Crystal	Symmetry	Case	Theory	Remark	Result	measured
MoSSe	-	chlorine-for-selenium substitution in a sheet, 12.5% Cl-doped	DFT (r2SCAN)	-	net spin magnetisation per cell 1 μ_B; largest local magnetic moment (spin contribution) 0.687 μ_B	-
SnMg3(1 1 1) slab	Pm-3m	5.1 Å thick	WC	doubtful: the k-mesh, or the interpolation on it, may be too coarse	density of electronic states g(E) within roughly 0.2 eV on either side of the Fermi level 0.620 states/eV per atom	-
Re4KRbAs4(0 1 0) slab	C2/m	7.9 Å thick	DFT-LDA	-	work function 4.36 eV	-
Sn2RbAsBr2	P-6m2	neutral tin vacancy, 24-atom supercell, elemental reference states	PW91	doubtful: it includes the strain energy of another functional's geometry	defect formation enthalpy ΔHf -0.04 eV	-
zincblende SnGe(1 1 0) slab	-	8.8 Å thick hydrogen-passivated film	DFT-LDA	-	VBM depth below vacuum 4.57 eV	-
rutile GeO2	-	neutral interstitial oxygen, simulation box of 24 atoms	DFT (PBE)	-	maximum host-atom displacement 0.575 Å	-
L10 FePt	P4/mmm	(110) surface, 7.6 Å film	DFT (PBEsol)	-	work function 5.08 eV	-
paraelectric SbSI	-	tin-for-antimony substitution, 1 of 8 replaced	r2SCAN0	doubtful: a missing or small moment may come from starting with too little spin, or none	theoretical maximum bandgap in the neighbourhood of the Fermi energy 1.737 eV; theoretical E_LUMO − E_HOMO 0.000 eV; net spin magnetisation per cell 0.000 μ_B; largest local magnetic moment (spin contribution) 0.000 μ_B	undoped SbSI (paraelectric, Pnma): optical gap 1.95 eV (300 K, optical absorption edge)
CdSb4	P2_1/c	-	DFT-LDA	-	density of electronic states g(E) within roughly 0.2 eV on either side of the Fermi level 0.091 states/eV per atom	-
Ti	P6/mmm	(0001) surface, 6.5 Å film	DFT (r2SCAN)	-	surface energy γ 2.06 J/m^2	Ti (phase not stated): mean surface energy 1.7 J/m² (high temperature, printed temperature unit doubtful)
Si3Ge3N8	Pm	-	hybrid DFT (HSE06)	-	theoretical VBM–CBM gap 4.83 eV	-
MoTe2	-	antimony-for-tellurium substitution in a sheet, 12.5% Sb-doped	DFT (PBE)	-	distance between the outermost atomic planes 3.836 Å; ⟨d⟩ from the doped site to its 3 NNs 2.796 Å; areal strain based on area per atom -1.799 %	-
W2GeSi3	Cmmm	(010) surface, 4.0 Å film	DFT (PBEsol)	-	work function 4.51 eV	-
Ni2Pd	C2/c	-	vdW-DF	-	magnetic moment per atom 0.56 Bohr magnetons per atom	-
Al	-	(110) film, roughly 10 angstroms thick	DFT (PBEsol)	-	density of electronic states g(E) within roughly 0.2 eV on either side of the Fermi level 0.514 states/eV per atom	-
SnNbHfS6	P3m1	-	DFT (PBE)	-	density of electronic states g(E) within roughly 0.4 eV on either side of the Fermi level 0.241 states/eV per atom	-
InGaTe2	R-3m	Ni substituting for In, 1 in 7	DFT (r2SCAN)	-	density of electronic states g(E) within roughly 0.4 eV on either side of the Fermi level 0.298 states/eV per atom	-
GaIn2Al3Se6	-	sheet	DFT (r2SCAN)	doubtful: it includes the strain energy of another functional's geometry	formation energy -0.77 eV/atom	-
V2CaO6	C2/m	-	HSEsol	-	theoretical minimum direct band gap 4.314 eV	-
PtSnTe4(1 0 0) slab	C2/m	10.9 Å thick	DFT (r2SCAN)	doubtful: it includes the strain energy of another functional's geometry	surface energy γ 0.01 J/m^2	-
BiPb4Hf4Sr4As	P1	-	DFT (PBE)	-	density of electronic states g(E) within roughly 0.4 eV on either side of the Fermi level 0.657 states/eV per atom; mixing enthalpy with respect to Cc Sr2Hf2Pb2Bi and Cc Sr2Hf2Pb2As -6.441 meV atom⁻¹	-
YTe3	Cmcm	-	rev-vdW-DF2	-	density of electronic states g(E) within roughly 0.2 eV on either side of the Fermi level 0.236 states/eV per atom	-
AlNaSi	-	(100) film, ca. 8 Å thick, outermost aluminum exchanged for thallium	rev-vdW-DF2	-	density of electronic states g(E) within roughly 0.2 eV on either side of the Fermi level 0.400 states/eV per atom	-
niccolite (NiAs)	-	(11-20)-oriented surface, 9.1 Å thick	revPBE	doubtful: it includes the strain energy of another functional's geometry	surface energy γ 0.88 J/m^2	-
AlBSb2	R3m	-	r2SCAN+D4	-	density of electronic states g(E) within roughly 0.4 eV on either side of the Fermi level 0.046 states/eV per atom	-
4H-SiC	P63mc	(10-10) surface, 8.0 Å film, hydrogen-capped	DFT (PBEsol)	-	slab thickness between the outermost non-H nuclei 7.096 Å; shortest distance between non-H atoms 1.878 Å	-
HfNbAl6	C2/m	-	PET-MAD-S 1.6 (machine-learned potential)	-	minimum optical phonon frequency ω_min at the Γ point (imaginary modes negative) 146.8 cm^-1	-
GeSi3C(0 1 0) slab	Cm	3.5 Å thick	DFT (PBEsol)	-	surface energy γ 1.05 J/m^2	-
Pb2Si3Ge5	Imm2	-	DFT (PBEsol)	-	theoretical VBM–CBM gap 0.00 eV	-
ZnMg3O4	P2/m	gallium-for-zinc substitution, 1 of 4 replaced	LAK	doubtful: it includes the strain energy of another functional's geometry	energy of substitution 2.08 eV	-
PtGe2(1 0 0) slab	Pnnm	11.5 Å thick	PET-OMAD-S (machine-learned potential)	-	surface energy γ 1.62 J/m^2	-
Y2Mg	R32	neutral antisite magnesium on the yttrium sublattice (next to 6 Mg and 6 Y), simulation box of 24 atoms	DFT-LDA	-	density of electronic states g(E) within roughly 0.4 eV on either side of the Fermi level 1.285 states/eV per atom	-